Calculated properties

| Crystal | Symmetry | Functional | Result |
|---|---|---|---|
| I3 Pb1 Rb1 | No. 63 | GGA-PBEsol | density 5.264 g/cm^3; mean distance to the closest neighbouring atom 3.282 Å; cell parameter a 4.650 Å; lattice constant b 15.24 Å; c-axis lattice parameter 11.99 Å; ⟨d⟩ from the Rb site to its 8 NNs 3.759 Å |
| C1 Pb1 Si1 Sn1 | No. 156 | GGA-PBEsol | density 7.063 g/cm^3; mean distance to the closest neighbouring atom 2.226 Å; cell parameter a 3.418 Å; c-axis lattice parameter 8.503 Å; ⟨d⟩ from the Pb site to its 4 NNs 3.265 Å |